We ran PBE0-D3(BJ)/SMD//B3LYP-D4 on Si–O bond cleavage in Si(OH)<sub>2</sub>F-OSiH<sub>3</sub> (SiO<sub>2</sub> cluster model) by HF with acetic acid in aqueous solution (3 further explicit waters, etchant at 1 mol/L, its parts already together, associative path) (remark: this method missed its lab check) and found that its Gibbs energy of the reactant complex relative to the separated reactants (25 °C) is 14.4 kJ/mol, its Gibbs energy of the first transition state relative to the separated reactants (Si-F forms, 25 °C) is 42.1 kJ/mol, its Gibbs energy of the first intermediate relative to the separated reactants (adduct, 25 °C) is 16.5 kJ/mol, its Gibbs energy of the second transition state relative to the separated reactants (H transfer, 25 °C) is 29.6 kJ/mol, its Gibbs energy of the second intermediate relative to the separated reactants (adduct, 25 °C) is 32.1 kJ/mol and its Gibbs energy of the third transition state relative to the separated reactants (Si-O breaks, 25 °C) is 37.1 kJ/mol. When the F⁻-induced scission of the Ga–O bond of Ga(OH)<sub>2</sub>(H<sub>2</sub>O)-OSi(OH)<sub>3</sub> (a model cluster for Ga silicate) in water (3 further explicit waters, etchant at 1 mol/L, a path on which the metal first binds the new group) is calculated with ωB97M-V/SMD//B3LYP-D4 (remark: this method missed its lab check; includes the metal's uptake of water; the metal may hold too few waters; forms with a further bridge, which can be much lower, were left out), the Gibbs energy of the reactant complex relative to the separated reactants (25 °C) is -9.7 kJ/mol, the Gibbs energy of the first transition state relative to the separated reactants (Ga-F forms, 25 °C) is 12.3 kJ/mol, the Gibbs energy of the first intermediate relative to the separated reactants (with the bond whole and a new group other than water on the metal, 25 °C) is -30.7 kJ/mol, the Gibbs energy of the second transition state relative to the separated reactants (2 H transfers, 25 °C) is 24.6 kJ/mol, the Gibbs energy of the second intermediate relative to the separated reactants (with the bond whole and a new group other than water on the metal, 25 °C) is -3.8 kJ/mol and the Gibbs energy of the third transition state relative to the separated reactants (Ga-O breaks, 25 °C) is -3.3 kJ/mol. We ran DLPNO-CCSD(T)/CBS//B3LYP-D4 plus ωB97M-V/SMD solvation on Si–N bond cleavage in Si(OH)<sub>3</sub>-NH<sub>2</sub> (silicon nitride cluster model) via acid hydrolysis with aqueous H<sub>3</sub>O⁺ (3 further explicit waters, etchant at 1 mol/L, associative path) (remark: this method missed its lab check) and found that its Gibbs energy of the reactant complex relative to the separated reactants (25 °C) is -9.5 kJ/mol, its Gibbs energy of the first transition state relative to the separated reactants (Si-O forms, 25 °C) is -0.8 kJ/mol, its Gibbs energy of the first intermediate relative to the separated reactants (adduct, 25 °C) is -13.9 kJ/mol, its Gibbs energy of the second intermediate relative to the separated reactants (adduct, 25 °C) is 3.4 kJ/mol, its Gibbs energy of the third transition state relative to the separated reactants (Si-N breaks, 25 °C) is 18.8 kJ/mol and its Gibbs energy of the product complex relative to the separated reactants (25 °C) is -72.9 kJ/mol. When the aqueous scission of the boron–nitrogen bond in B(OH)<sub>2</sub>-NHSiH<sub>3</sub> (a molecular model for SiBN) by HF in the presence of H<sub>3</sub>O⁺ (3 further explicit waters, etchant at 1 mol/L, its parts already together, associative path) is calculated with ωB97M-V/C-PCM//B3LYP-D4 (remark: this method missed its lab check), the Gibbs energy of the reactant complex relative to the separated reactants (25 °C) is 21.9 kJ/mol, the Gibbs energy of the first transition state relative to the separated reactants (B-F forms and H transfer, 25 °C) is 34.7 kJ/mol, the Gibbs energy of the intermediate relative to the separated reactants (adduct, 25 °C) is -20.0 kJ/mol, the Gibbs energy of the second transition state relative to the separated reactants (B-N breaks, 25 °C) is 14.0 kJ/mol and the Gibbs energy of the product complex relative to the separated reactants (25 °C) is -47.5 kJ/mol. We ran LC-ωPBE-D3(BJ)/SMD//B3LYP-D4 on the aqueous cleavage of the Si-O bond of SiH(SiH3)2-OH (a cluster model of silicon) by HF with H3O⁺ (3 further explicit waters, etchant at 1 mol/L, its parts already together, associative path) (remark: this method missed its lab check) and found that its Gibbs energy of the reactant complex relative to the separated reactants (25 °C) is 27.6 kJ/mol, its Gibbs energy of the first transition state relative to the separated reactants (Si-F forms and 3 H transfers, 25 °C) is 43.1 kJ/mol, its Gibbs energy of the intermediate relative to the separated reactants (adduct, 25 °C) is 24.6 kJ/mol and its Gibbs energy of the product complex relative to the separated reactants (25 °C) is 7.2 kJ/mol. When the aqueous oxidation of the Ge-Si bond of GeH2(OH)-SiH3 (a cluster model of SiGe) by peracetic acid (3 further explicit waters, etchant at 1 mol/L, multistep oxidation) is calculated with ωB97M-V/SMD//B3LYP-D4 (remark: this method missed its lab check), the Gibbs energy of the reactant complex relative to the separated reactants (25 °C) is 22.3 kJ/mol, the Gibbs energy of the first transition state relative to the separated reactants (Si-O forms, 25 °C) is 76.4 kJ/mol, the Gibbs energy of the intermediate relative to the separated reactants (with the bond whole, 25 °C) is 60.1 kJ/mol, the Gibbs energy of the second transition state relative to the separated reactants (Ge-O forms, Ge-Si breaks, O-O breaks and 2 H transfers, 25 °C) is 79.5 kJ/mol and the Gibbs energy of the product complex relative to the separated reactants (25 °C) is -435.3 kJ/mol. When the aqueous cleavage of the Si-O bond of Si(CH3)2(OH)-OSi(OH)3 (a cluster model of a low-k organosilicate) by HF with H3O⁺ (3 further explicit waters, etchant at 1 mol/L, its parts already together, direct path with no adduct) is calculated with PBE0-D3(BJ)/SMD//B3LYP-D4 (remark: this method missed its lab check), the Gibbs energy of the reactant complex relative to the separated reactants (25 °C) is 8.1 kJ/mol, the Gibbs energy of the transition state relative to the separated reactants (Si-F forms, Si-O breaks and 3 H transfers, 25 °C) is 79.9 kJ/mol and the Gibbs energy of the product complex relative to the separated reactants (25 °C) is 3.6 kJ/mol. When the aqueous cleavage of the Si-O bond of Si(OH)3-OAs(OH)2 (a cluster model of arsenic-doped oxide) by acid hydrolysis with H3O⁺ (3 further explicit waters, etchant at 1 mol/L, associative path) is calculated with PBE0-D3(BJ)/SMD//B3LYP-D4 (remark: this method missed its lab check; probably too high, as the hydronium must stay beside the bond), the Gibbs energy of the reactant complex relative to the separated reactants (25 °C) is 19.1 kJ/mol, the Gibbs energy of the first transition state relative to the separated reactants (Si-O forms and H transfer, 25 °C) is 75.5 kJ/mol, the Gibbs energy of the intermediate relative to the separated reactants (adduct, 25 °C) is 75.4 kJ/mol, the Gibbs energy of the second transition state relative to the separated reactants (Si-O breaks and H transfer, 25 °C) is 73.9 kJ/mol and the Gibbs energy of the product complex relative to the separated reactants (25 °C) is 22.1 kJ/mol. When the aqueous In(OH)<sub>2</sub>(H<sub>2</sub>O)-PH<sub>2</sub> + HF reaction (In–P cleavage, InP cluster model) (3 further explicit waters, etchant at 1 mol/L, a path on which the metal first binds the new group) is calculated with r2SCAN-D4/SMD//B3LYP-D4 (remark: this method missed its lab check; includes the metal's uptake of water; the metal may hold too few waters), the Gibbs energy of the reactant complex relative to the separated reactants (25 °C) is -30.2 kJ/mol, the Gibbs energy of the first transition state relative to the separated reactants (H transfer, 25 °C) is 34.6 kJ/mol, the Gibbs energy of the first intermediate relative to the separated reactants (with the bond whole and no new group other than water on the metal, 25 °C) is 0.6 kJ/mol, the Gibbs energy of the second intermediate relative to the separated reactants (with the bond whole and a new group other than water on the metal, 25 °C) is -10.2 kJ/mol, the Gibbs energy of the third transition state relative to the separated reactants (In-P breaks, 25 °C) is 3.8 kJ/mol and the Gibbs energy of the product complex relative to the separated reactants (25 °C) is -1.2 kJ/mol. We ran PBE0-D3(BJ)/SMD//B3LYP-D4 on the aqueous Sc(OH)F(H<sub>2</sub>O)-OSc(OH)<sub>2</sub>(H<sub>2</sub>O) + H<sub>3</sub>PO<sub>4</sub> reaction (Sc–O cleavage, Sc<sub>2</sub>O<sub>3</sub> cluster model) (3 further explicit waters, etchant at 1 mol/L, a path on which the metal first binds the new group) (remark: this method missed its lab check; includes the metal's uptake of water; the metal may hold too few waters; forms with a further bridge, which can be much lower, were left out) and found that its Gibbs energy of the reactant complex relative to the separated reactants (25 °C) is -91.8 kJ/mol, its Gibbs energy of the first transition state relative to the separated reactants (Sc-O forms, 25 °C) is -84.3 kJ/mol, its Gibbs energy of the first intermediate relative to the separated reactants (with the bond whole and a new group other than water on the metal, 25 °C) is -121.8 kJ/mol, its Gibbs energy of the second intermediate relative to the separated reactants (with the bond whole and a new group other than water on the metal, 25 °C) is -98.3 kJ/mol and its Gibbs energy of the product complex relative to the separated reactants (25 °C) is -101.8 kJ/mol. When Si-N bond breaking by H<sub>3</sub>PO<sub>4</sub>(aq) in a cluster model of polysilazane or H-rich silicon nitride (SiH<sub>2</sub>(NH<sub>2</sub>)-NHSiH<sub>3</sub>) (3 further explicit waters, etchant at 1 mol/L, associative path) is calculated with LC-ωPBE-D3(BJ)/SMD//B3LYP-D4 (remark: this method missed its lab check), the Gibbs energy of the reactant complex relative to the separated reactants (25 °C) is -5.1 kJ/mol, the Gibbs energy of the first transition state relative to the separated reactants (Si-O forms, 25 °C) is 6.4 kJ/mol, the Gibbs energy of the first intermediate relative to the separated reactants (adduct, 25 °C) is -37.4 kJ/mol, the Gibbs energy of the second transition state relative to the separated reactants (2 H transfers, 25 °C) is -10.0 kJ/mol, the Gibbs energy of the second intermediate relative to the separated reactants (adduct, 25 °C) is -44.4 kJ/mol and the Gibbs energy of the product complex relative to the separated reactants (25 °C) is -65.8 kJ/mol. When the aqueous cleavage of the Sn-O bond of Sn(CH3)(OH)2-OSn(OH)2CH3 (a cluster model of a tin-oxo resist) by H2O2 (keeping its O-O bond) (3 further explicit waters, etchant at 1 mol/L, a path on which the metal first binds the new group) is calculated with LC-ωPBE-D3(BJ)/SMD//B3LYP-D4 (remark: this method missed its lab check; includes the metal's uptake of water; the metal may hold too few waters; forms with a further bridge, which can be much lower, were left out), the Gibbs energy of the reactant complex relative to the separated reactants (25 °C) is -0.9 kJ/mol, the Gibbs energy of the first transition state relative to the separated reactants (Sn-O forms and 2 H transfers, 25 °C) is 4.0 kJ/mol, the Gibbs energy of the first intermediate relative to the separated reactants (with the bond whole and a new group other than water on the metal, 25 °C) is -3.4 kJ/mol, the Gibbs energy of the second transition state relative to the separated reactants (2 H transfers, 25 °C) is 18.9 kJ/mol, the Gibbs energy of the second intermediate relative to the separated reactants (with the bond whole and a new group other than water on the metal, 25 °C) is 3.5 kJ/mol and the Gibbs energy of the third transition state relative to the separated reactants (Sn-O breaks, 25 °C) is 19.2 kJ/mol. We ran LC-ωPBE-D3(BJ)/SMD//B3LYP-D4 on the reaction in which peracetic acid oxidizes the Si–Ge bond of the SiGe model cluster SiF<sub>3</sub>–GeH<sub>3</sub> in water (3 further explicit waters, etchant at 1 mol/L, multistep oxidation) (remark: this method missed its lab check) and found that its Gibbs energy of the reactant complex relative to the separated reactants (25 °C) is 30.8 kJ/mol, its Gibbs energy of the first transition state relative to the separated reactants (Si-O forms and H transfer, 25 °C) is 34.7 kJ/mol, its Gibbs energy of the intermediate relative to the separated reactants (adduct, 25 °C) is 28.7 kJ/mol, its Gibbs energy of the second transition state relative to the separated reactants (Ge-O forms, Si-Ge breaks, O-O breaks and H transfer, 25 °C) is 65.7 kJ/mol and its Gibbs energy of the product complex relative to the separated reactants (25 °C) is -451.2 kJ/mol. When the aqueous cleavage of the Hf-O bond of Hf(OH)3-OY(OH)2(H2O) (a cluster model of doped or mixed HfO2) by water (3 further explicit waters, in pure water, hydrolysis) is calculated with LC-ωPBE-D3(BJ)/SMD//B3LYP-D4 (remark: this method missed its lab check; includes the metal's uptake of water; the metal may hold too few waters; forms with a further bridge, which can be much lower, were left out), the Gibbs energy of the reactant complex relative to the separated reactants (25 °C) is -109.2 kJ/mol, the Gibbs energy of the transition state relative to the separated reactants (Hf-O breaks, 25 °C) is -48.3 kJ/mol and the Gibbs energy of the product complex relative to the separated reactants (25 °C) is -53.4 kJ/mol. When the aqueous-phase oxidation of SiH(GeH<sub>3</sub>)(OH)-GeH<sub>3</sub> (a cluster representing SiGe) at the Si-Ge bond by the HO<sub>2</sub>⁻ ion (3 further explicit waters, etchant at 1 mol/L, multistep oxidation) is calculated with PBE0-D3(BJ)/SMD//B3LYP-D4 (remark: this method missed its lab check), the Gibbs energy of the reactant complex relative to the separated reactants (25 °C) is -17.6 kJ/mol, the Gibbs energy of the first transition state relative to the separated reactants (Si-O forms, 25 °C) is 24.8 kJ/mol, the Gibbs energy of the intermediate relative to the separated reactants (adduct, 25 °C) is -0.2 kJ/mol, the Gibbs energy of the second transition state relative to the separated reactants (Ge-O forms, Si-Ge breaks, O-O breaks and H transfer, 25 °C) is 6.7 kJ/mol and the Gibbs energy of the product complex relative to the separated reactants (25 °C) is -443.6 kJ/mol. We ran r2SCAN-D4/SMD//B3LYP-D4 on the aqueous cleavage of the Si-Si bond of Si(OH)3-SiH2OH (a cluster model of silicon) by water (3 further explicit waters, in pure water, associative path) (remark: this method missed its lab check) and found that its Gibbs energy of the reactant complex relative to the separated reactants (25 °C) is -4.5 kJ/mol, its Gibbs energy of the first intermediate relative to the separated reactants (adduct, 25 °C) is 73.1 kJ/mol, its Gibbs energy of the second intermediate relative to the separated reactants (adduct, 25 °C) is 42.5 kJ/mol, its Gibbs energy of the third transition state relative to the separated reactants (Si-Si breaks and H transfer, 25 °C) is 98.9 kJ/mol, its Gibbs energy of the third intermediate relative to the separated reactants (with the bond broken and a new group on the center, 25 °C) is 57.3 kJ/mol and its Gibbs energy of the fourth transition state relative to the separated reactants (3 H transfers, 25 °C) is 54.0 kJ/mol.